formation of RuH2(CO)3 from Ru(CO)3 and H2 by gas-phase oxidative addition | transition-state theory with Eckart tunneling on CCSD(T)//ωB97X-D3(BJ) (remark: the same calculation in ωB97M-V missed its lab check on rates; in ωB97M-V at 300 °C it's limited by collisions, so only an upper bound; overstated, as the saddle lies below the reactants; may be far slower at low pressure; its basis overbinds saddles with such heavy atoms, so the barrier is probably too low) | log10 of the high-pressure-limit rate constant (cm³ molecule⁻¹ s⁻¹) at 100 °C: -8.8 | log10 of the high-pressure-limit rate constant (cm³ molecule⁻¹ s⁻¹) at 200 °C: -8.8 | log10 of the high-pressure-limit rate constant (cm³ molecule⁻¹ s⁻¹) at 300 °C: -8.7 | log10 of the high-pressure-limit rate constant (cm³ molecule⁻¹ s⁻¹) at 400 °C: -8.7
m-hafnium oxide, Ca(Hf) | DD-RSH-CAM | (2+/1+) CTL above the VBM: 0.90 eV | (2+/1+) CTL below the CBM: 5.88 eV | (1+/0) CTL above the VBM: 1.52 eV | (1+/0) CTL below the CBM: 5.27 eV | (0/2-) CTL above the VBM: 1.93 eV | (0/2-) CTL below the CBM: 4.85 eV
reactant complex of the gas-phase reaction Si(CH3)2(N(CH3)2)2 + HOSiH2OSiH2OH → Si(CH3)2(N(CH3)2)(OSiH2OSiH2OH) + HN(CH3)2, singlet; path: proton relay through the neighboring OH; second reactant: a molecular model of a pair of neighbouring silanols; surface modeled: silica | ωB97X-D3(BJ) | Si-N bond length (bond that breaks during the reaction): 1.75 Å | Si-N Mayer bond order (bond broken by the reaction): 0.97 | H-O bond length (bond that breaks during the reaction): 0.99 Å | H-O Mayer bond order (bond broken by the reaction): 0.86 | r_Si–O (bond formed during the reaction): 3.91 Å | Mayer bond order (MBO) of the Si–O bond created during the reaction: 0.00
Si3N4/Si(111) stack, Si atom (bonded to 1 H at 1.50 Å and 3 Si at 2.35 to 2.37 Å; 0.9 Å into the Si from the interface) in a stack | PBEsol ΔSCF on HSE06 geometries (remark: atoms' shifts narrowly missed their lab check; one small model of the interface; the frozen core made Si's shifts 12% too large in test molecules) | Si 2p chemical shift from the average binding energy in the bulk-like region of the elemental Si: 0.12 eV | initial-state Si 2p core-level shift with respect to the average line position in the Si interior: -0.06 eV | Si 2p binding-energy shift due to final-state effects (reference: average line inside the silicon): 0.18 eV
gaseous WF5⁻, triplet, anion of: tungsten pentafluoride | ωB97X-D3(BJ) | shortest W–F bond length (central atom to ligand): 1.903 Å | longest center-to-ligand W–F distance: 1.936 Å | minimum F-W-F angle: 80 deg | maximum bond angle θ(F-W-F): 170 deg
oxygen vacancy with incorporated chlorine near the interface of amorphous SiO2 on amorphous InGaZnO4, model 2, 1.7 Å into the a-SiO2 from interface 1 | HISS (remark: one site in one model; includes a wider rearrangement of the stack; a nearby site is lower; a lower state of another sort isn't counted; not checked against measurements) | binding energy with respect to atomic Cl (positive = exothermic binding) at EF = EV of amorphous InGaZnO4: 1.64 eV | binding energy of Cl relative to a free Cl atom (positive if bound), Fermi level at midgap of amorphous InGaZnO4: 3.42 eV
bare C54-TiSi2(001) slab, reaction Si(nPr)(OMe)3 → Si(nPr)(OMe)2* + OMe* (Si(nPr)(OMe)3 = trimethoxy(propyl)silane), lateral cell area: 1.57 nm² | optB88-vdW//r2SCAN+rVV10 (remark: r2SCAN+rVV10 missed its lab check on barriers; a lower, reacted state exists; includes a rearrangement of the surface; the slab has a lower form) | Ea from the adsorbed state: 0.11 eV
the reaction cyclo[BBB]* → BBB* on Ir(211) | harmonic transition-state theory on RPBE//rev-vdW-DF2 (remark: no saddle, as the path falls straight to the products) | log10 of the forward rate coefficient in s⁻¹ at 200 °C: 12.6 | log10 of the forward rate coefficient in s⁻¹ at 300 °C: 12.6 | log10 of the forward rate coefficient in s⁻¹ at 400 °C: 12.6 | log10 of the reverse rate coefficient in s⁻¹ at 300 °C: 6.9
gas-phase dissociative electron attachment e⁻ + PCl2(OSiMe3) → PCl(OSiMe3)⁻ + Cl | ωB97M-V//ωB97X-D3(BJ) (remark: not checked against measurements) | thermochemical threshold at 0 K: 2.55 eV
silicon, In(Si)–Ga(Si) complex, lowest-energy configuration for each charge state | HSE06 | relaxation volume in charge state 0: 16.2 Å^3 | biaxial strain coefficient of the formation energy, (001) plane, tensile strain positive, charge state q = 0: -124 meV/% | dE_f/dε for uniaxial stress ∥ [110] (ε > 0 in tension, q = 0, min. over orientations): -105 meV/% | dE_f/dε for uniaxial stress ∥ [110] (ε > 0 in tension, q = 0, max. over orientations): -12 meV/%
a free-standing (011) film of 8 cation layers cut from non-polar orthorhombic (Pbcn) Hf0.5Zr0.5O2, indexed on a 4.9 × 5.7 × 5.2 Å cell, Hf and Zr in alternate planes, bare | r2SCAN+rVV10 (remark: not checked against measurements) | average bond distance in metal layer 7 counting from the face with the higher vacuum energy: 2.069 Å | average bond distance in metal layer 8 counting from the face with the higher vacuum energy: 2.024 Å
hydroxylated monoclinic ZrO2(-111), with 4.5 bridging OH per nm², reaction O-H* + Ru(tmm)(CO)3 → O-Ru(CO)3(tmm·H)* (Ru(tmm)(CO)3 = tricarbonyl(trimethylenemethane)ruthenium) at a full inhibitor layer of butylphosphonic acid (bound by BuPO3H2 + OH* → PC4H10O3* + H2O; 4.5 per nm²), less one molecule per cell,, 1.33 nm² cell, gas at 10 Pa | transition-state theory on r2SCAN+rVV10 (remark: not checked against measurements; a higher saddle may lie on the way; from a constrained structure, not a true saddle; the product can fall back, so it assumes a further step that takes 1 s; the reference layer relaxed to a lower form; the true top may be higher; with estimated vibrations) | common logarithm of the net per-site reaction rate in s⁻¹ at 150 °C, competition from other reactions ignored: -34.6 | common logarithm of the net per-site reaction rate in s⁻¹ at 250 °C, competition from other reactions ignored: -30.6 | common logarithm of the net per-site reaction rate in s⁻¹ at 350 °C, competition from other reactions ignored: -27.8
bare TiN(100) vs. a-SiO2, σ(OH) = 4.1 nm⁻², initial uptake of (benzene)(1,3-cyclohexadiene)ruthenium after the inhibitor acetic acid (100 Pa; a layer with a one-molecule gap in each cell wherever it stays), under 10 Pa of precursor | transition-state theory on r2SCAN+rVV10 (no better than guessing on published processes) (remark: this method missed its lab check on sticking probabilities; first steps on ideal surfaces, not a film's selectivity; one patch of a glass that a learned potential made; the limits are for a further step that takes 1 s or no time; the slab has a lower form; this approach missed its lab check on selectivity; uptake on SiO2 is rough; uptake on TiN(100) is rough) | lower limit of the base-10 logarithm of the rate of uptake on TiN(100) relative to that on SiO2 at 150 °C: 9.0 | lower limit of the base-10 logarithm of the rate of uptake on TiN(100) relative to that on SiO2 at 250 °C: 5.2 | log10(r_TiN(100)/r_SiO2) upper bound (150 °C): 20.8 | log10(r_TiN(100)/r_SiO2) upper bound (250 °C): 19.6
gaseous WO(OH)⁻, triplet, anion of: hydroxooxotungsten | r2SCAN-D4//ωB97X-D3(BJ) (remark: the singlet is spin-contaminated, so the true gap is probably about twice this; a ground state's spin is unsure) | ΔE(triplet → singlet) excluding zero-point energy: -0.05 eV
reaction MoCpN(CO)* → MoCp(CO)* + N* on Mo(110) | rev-vdW-DF2 (remark: this method missed its lab check) | transition-state energy relative to the adsorbed reactant: 0.86 eV
oxygen vacancy in amorphous indium–gallium–zinc oxide (In:Ga:Zn atomic ratio 1:3:6), sample #2, 154 atoms | r2SCAN + transition-state theory (remark: a learned potential made the glass; not checked against measurements; corrected for the glass's own relaxation) | base-10 logarithm of the defect diffusivity in cm²/s at 100 °C in the +2 charge state: -23.8 | base-10 logarithm of the defect diffusivity in cm²/s at 200 °C in the +2 charge state: -18.9 | base-10 logarithm of the defect diffusivity in cm²/s at 300 °C in the +2 charge state: -15.8 | base-10 logarithm of the defect diffusivity in cm²/s at 400 °C in the +2 charge state: -13.6
hydroxyl-terminated α-Al2O3(0001) (15.3 μ-OH/nm²), band of the antisymmetric Hf-Cl stretch of Cl bonded to Hf (one mode per cell) at the reacting site before the step O-H* + O-HfCl3* → (O)2HfCl2* + HCl (earlier: HfCl4 binds at O-H and loses Cl as HCl), lateral cell size 1.4 nm² | r2SCAN+rVV10 (remark: not checked against measurements; less sure, as it couples to atoms that were held) | infrared band strength per cell for out-of-plane polarisation: 4.6 km/mol
clean (100) surface of TiN, C atom (in C3H8N; bonded to 3 H and N) of the adsorbed product of the step Hf(NEtMe)4 → Hf(NEtMe)3* + NEtMe*, θ = 0.86 nm⁻² | RPBE ΔSCF on r2SCAN+rVV10 geometries (remark: not checked against measurements; the product may have lower forms; the hole is probably overscreened in this small cell) | core-level C 1s binding-energy shift (relative to C bonded to 3 H and N in gaseous Hf(NEtMe)4, after adding the adsorbate-free surface's work function): -1.85 eV
the gas-phase dissociative ionization e⁻ + MoCpCl(CO)3 → MoCp(CO)3⁺ + Cl + 2 e⁻ | ωB97M-V//ωB97X-D3(BJ) (remark: not checked against measurements) | thermochemical threshold at 0 K: 10.32 eV
fourth transition state in the aqueous cleavage of the Si-O bond of Si(OSiH3)2F-OSiH3 (a cluster model of SiO2) by water (helped by NH4⁺), 3 further explicit waters, etchant at 1 mol/L, associative path; at this point: Si-O breaks | B3LYP-D4/C-PCM | Si(central)–O(leaving) bond length: 2.240 Å | absolute value of the imaginary frequency: 106 cm-1
fluorine substituting for oxygen in amorphous indium gallium zinc oxide (In:Ga:Zn = 1:1:2), relative to half a molecule each of F2 and O2, electron chemical potential at the CBM, O site with original nearest neighbours Ga at 1.84, 1.88 Å and Zn at 1.97 Å | HSE06 (remark: a learned potential made the glass; not checked against measurements; one site in one model; includes a lasting rearrangement of the glass) | energy required to form the defect in charge state +1: -0.65 eV
hexagonal La2O3 [P-3m1], vacancy of O next to a vacancy of O, charge -3, spin 3/2, on the O site with 4 La at a mean 2.39 Å and the O site with 4 La at a mean 2.39 Å, about C2h symmetry, nucleus: O with 4 La at 2.33 to 2.44 Å, 4.6 Å from the atom with the most spin, mean of 4 alike | PBEsol on HSE06 geometries (remark: the ground state is unsure) | ¹⁷O isotropic hyperfine coupling constant: -0.15 MHz | uniaxial hyperfine constant b of the oxygen-17 nucleus (A∥ = a + 2b): -0.44 MHz | local spin population from Voronoi analysis: 0.035 electrons
SrRu2Ge2 [I4/mmm], r2SCAN structure | HSE06 + Boltzmann transport with a constant mean free path (remark: the same calculation in r2SCAN missed its lab check; the mean Hall coefficient's sign depends on the scattering that is assumed) | ordinary Hall coefficient for B ∥ a and ωcτ ≪ 1 at 295 K (RH < 0 for electrons): -13.2 ×10⁻¹⁰ m³/C | RH (ordinary, B → 0, B ∥ c, T = 295 K, negative if electron-like): 19.5 ×10⁻¹⁰ m³/C | direction-averaged ordinary low-field Hall coefficient RH at 295 K (negative for electrons): -2.31 ×10⁻¹⁰ m³/C
TiO2:Al,Ta (rutile, 1 Al_Ti + 1 Ta_Ti in 8 f.u.), most stable configuration found, (110)-oriented film coherently strained on MoO2, Cm symmetry | r2SCAN+rVV10 (remark: not checked against measurements; for one orientation of the dopants) | maximum displacement of oxygen atoms from their ideal sites: 0.06 Å